## ordered Cs1.5Rb0.5OsO4 (P-3m1)
r²SCAN results
average Bader volume of Cs: 36.3 Å^3
average Bader volume of Rb: 24.2 Å^3
average Bader volume of Os: 14.6 Å^3
average Bader volume of O: 18.9 Å^3

## Ba2IrGa3 (P63/mmc)
r²SCAN results
shear modulus G: 26.5 GPa
elastic modulus: 67.0 GPa
lateral contraction ratio ν: 0.26
ρ_calc: 7.69 g cm⁻³
bulk modulus under hydrostatic loading: 41.7 GPa
A^U: 1.5